When an O atom (bonded to 1 In, 1 Ga and 1 Zn; 2.93 Å from the defect) at an O vacancy (charge 0; the missing O was bonded to 3 In and 1 Zn; nearest metals In at 1.3 Å, In at 2.1 Å, Zn at 2.2 Å, In at 2.9 Å and Ga at 3.0 Å) in amorphous InGaZnO4 is calculated with LAK on r2SCAN geometries (remark: such values missed their lab check; a learned potential made the glass), the quadrupole coupling C_Q of ¹⁷O is 4.55 MHz.